Computed values

When Nb6CuAsP (P-6) is calculated with HSE06 hybrid DFT, the calculated band gap E_g is 0.00 eV.

When a (110)-oriented slab of Ni5V (around 9 Å thick, {311} surface in the parent cubic setting, substitutional Pd on the outermost Ni sites) is calculated with HSE06 hybrid DFT, the calculated band gap E_g is 0.00 eV.

We ran r2SCAN meta-GGA on the (010) surface of Ga4NP2As (Cm) (7.4 Å film) and found that its calculated band gap E_g is 1.77 eV.

We ran HSE06 hybrid DFT on Mo3Ta3C4 (P4mm) and found that its calculated band gap E_g is 0.00 eV.

We ran LAK on Zr2HfSeSTe4 (Cm) and found that its calculated band gap E_g is 0.00 eV.

When the Ni5Pd2Co (0 0 1) surface (Immm) (d_slab = 7.5 Å) is calculated with BEEF-vdW, the calculated band gap E_g is 0.00 eV.

When a (110)-oriented slab of MoWNb (approximately 8 Å in thickness, {10-10}-oriented in the parent hexagonal frame, tantalum in place of the outermost tungsten) is calculated with optB88-vdW, the calculated band gap E_g is 0.00 eV.

When the InBi3Te6 (1 1 0) surface (Cmc2_1) (d_slab = 9.6 Å) is calculated with HSE06 hybrid DFT, the calculated band gap E_g is 1.43 eV.

When a (110)-oriented slab of GaNi2Mg (≈8-Å-thick layer) is calculated with DFT-LDA, the calculated band gap E_g is 0.00 eV.

When SnTi2Se6 (P-31m) is calculated with MVS, the calculated band gap E_g is 0.00 eV.

We ran HSE12s on the (100) surface of MgNi2Si2 (I4/mmm) (11.4 Å film) and found that its calculated band gap E_g is 0.00 eV.

We ran HSE06 hybrid DFT on the WNbB (1 0 0) surface (Cmcm) (d_slab = 6.5 Å) and found that its calculated band gap E_g is 0.00 eV.

We ran HSEsol on the GaZnMg (11-20) surface (P-6m2) (d_slab = 6.5 Å) and found that its calculated band gap E_g is 0.00 eV.

When Nb2Te3 (P2_1/m) is calculated with HISS, the calculated band gap E_g is 0.00 eV.

We ran HSE06 hybrid DFT on the Ni2PdFe2Mn (1 1 0) surface (P4mm) (d_slab = 5.5 Å) and found that its calculated band gap E_g is 0.00 eV.

When NiTa2Ge (P2_1/m) is calculated with HISS+SOC, the calculated band gap E_g is 0.00 eV.